First-principles data

| crystal | symmetry | system | theory | remark | result |
|---|---|---|---|---|---|
| RbSr2AsBr2 | No. 187 | - | GGA-PBEsol | - | cell volume per atom 34.2 A^3/atom |
| Mo4S5Se3 | Pm | Pm order with 35% unlike pairs | PBE+D3(BJ) | - | energy per atom referenced to the Pm-ordered phase with 50% unlike pairs 5.061 meV/atom |
| LiGa2 | Fm-3m | - | GGA-PBE | - | heat of formation -0.03 eV atom⁻¹ |
| InGaAlAs3 | No. 44 | - | PBEsol+D3(BJ) | doubtful: it includes the strain energy of another functional's geometry | heat of formation -0.24 eV atom⁻¹ |
| Mo2PSe2 | No. 166 | in the unit cell of Mo2PTe2 | vdW-DF-cx | - | magnetic moment 0.07 Bohr magnetons per atom |
| Cd2SnSiO6 | R3 | - | MACE-MPA-0 (machine-learned potential) | - | bulk elastic modulus 137 GPa |
| AuZn3 | No. 221 | - | GGA-PBEsol | - | frequency of the lowest Γ-point optical mode (negative values denote imaginary frequencies) 77.16 cm-1 |
| MoReS4 | - | freestanding sheet | GGA-PBE | - | work function Φ 4.47 eV |
| CuVP2O8 | No. 11 | - | PBE+U | - | computed E_CBM − E_VBM over the mesh k-points only (may exceed the true Eg, taken as 0 if below 0.1 eV) 0.63 eV |
| AuGaTe2 | No. 129 | +3% isotropic strain within the (001) plane | MACE-MPA-0 (machine-learned potential) | - | strain energy 15.62 meV/atom; half-trace of the in-plane stress tensor (compression negative) 3.059 GPa |
| ZrNb2N3 | No. 139 | - | GGA-PBEsol | - | DOS within ~0.2 eV of EF 0.428 states/eV per atom |
| Zr3Ag | Pm-3m | - | MACE-MPA-0 (machine-learned potential) | - | frequency of the lowest Γ-point optical mode (negative values denote imaginary frequencies) 99.66 cm-1 |